Simulation summary

Task: estimate the DFT-PBE result for Co1 Fe2 Ni1(001) surface in #63 (thickness t = 8.2 Å).
Answer: vacuum work function 4.74 eV

Q: What does DFT-PBE give for B1 Co2 P1 W2(010) surface in #31 (thickness t = 17.5 Å)?
A: The vacuum work function is 4.85 eV.

Q: What does DFT-PBE give for B1 Fe2(101) surface in #140 (thickness t = 4.8 Å)?
A: The vacuum work function is 3.97 eV.
As measured, B1 Fe2 (I4/mcm) has a work function of 3.3 eV.

Task: estimate the DFT-PBEsol result for a Sb<sub>Te</sub> center (4-fold site) in a sheet of La1 Te3 (1 in every 24 substituted) (remark: doubtful).
Answer: vacuum work function 5.54 eV